monoclinic Ba2Cu2HfS5 (space group C2/m) by DFT-PBEsol (remark: without LO-TO splitting) → maximum zone-center phonon frequency (no LO-TO splitting) 342 cm⁻¹